First-principles data

r2SCAN+D3(BJ)-ATM predicts that HfSi<sub>2</sub> (P6<sub>2</sub>22) has a DOS near E<sub>F</sub> (about ±0.2 eV) of 0.326 states/eV per atom.

r2SCAN gives Zr<sub>4</sub>GaB (P4/mcc) a calculated electronic band gap of 0.00 eV.

rVV10 predicts that a (110) slab of Hf<sub>3</sub>Si (I-4) (7.6-Å-thick slab) has an E<sub>vac</sub> − E<sub>F</sub> of 3.72 eV.

r2SCAN+D4 gives Mg<sub>2</sub>AgInS<sub>4</sub> (Cm) an average volume per atom of 23.3 Å³/atom.

PBEsol gives an In-for-Mo substitution in CrV<sub>2</sub>MoO<sub>6</sub> (R3) (1 out of 4) (remark: not the ground state; doubtful: the cell isn't fully relaxed) a DOS near E<sub>F</sub> (about ±0.4 eV) of 0.492 states/eV per atom, a spin polarization near the Fermi level of 35.80 %, a total magnetization of the cell of 14.87 Bohr magnetons and a largest atomic spin magnetic moment of 2.229 Bohr magnetons.

HISS+SOC predicts that USOCl<sub>2</sub> (R3m) (remark: doubtful: it includes the strain energy of another functional's geometry) has an energy of mixing ΔE<sub>mix</sub> (reference states: UO<sub>2</sub>Cl<sub>2</sub> and US<sub>2</sub>Cl<sub>2</sub>, both in space group R-3m) of 17.25 meV per atom.

PET-MAD-S 1.6 (machine-learned potential) predicts that Sn<sub>2</sub>Ge<sub>2</sub>SeTe<sub>3</sub> (Cm) has a ΔH<sub>f</sub> of -0.18 eV atom⁻¹.

PET-OMat-S (machine-learned potential) gives a W-for-Co substitution in CsCl-type CoSi (Pm-3m) (1 out of 16) a substitution energy E<sub>sub</sub> of 1.23 eV.

r2SCAN predicts that a Cu-for-Ni substitution in NbNi<sub>2</sub>Si<sub>2</sub> (I4/mmm) (1 out of 10) has a lattice parameter a of 3.585 Å, a cell length c of 9.975 Å, a mean dopant–neighbour distance over the 4 closest atoms of 2.290 Å and a per-atom volume change ΔV/V<sub>0</sub> of 0.440 %.

r2SCAN gives Cr substituting for In in PtIn2 (Fm-3m) (1 in 16) (remark: doubtful: a missing or small moment may come from starting with too little spin, or none) a DOS near E<sub>F</sub> (about ±0.4 eV) of 0.526 states/eV per atom.

PET-OMAD-S (machine-learned potential) gives HfTaSi (Fmmm) an average volume per atom of 17.4 Å³/atom.

PBEsol gives a neutral Ga-on-Zn antisite (site 3 of 3) in Sr2Zn4Ga3Ge (C222) (30-atom cell, from the pure elements) a defect formation enthalpy ΔH<sub>f</sub> of -0.21 eV.

PBEsol+DMFT gives Sr<sub>2</sub>FeRuO<sub>6</sub> (Fm-3m) a calculated electronic band gap of 0.58 eV.

SevenNet-l3i5 (machine-learned potential) predicts that a Cl-for-Br substitution in RbKPdBr<sub>4</sub> (Pmmm) (1 out of 16) has a substitution energy E<sub>sub</sub> of -0.25 eV.

HSE06 gives Lu<sub>3</sub>Al<sub>5</sub>O<sub>12</sub> garnet a lattice parameter a of 11.91 Å. As measured, it has a = 11.906 Å (garnet).

r2SCAN gives a neutral vacant Pt site (next to 8 Pt, 2 Ti and 2 Y) in YTiPt<sub>6</sub> (P4/mmm) (periodic cell with 32 atoms) a DOS near E<sub>F</sub> (about ±0.4 eV) of 0.465 states/eV per atom.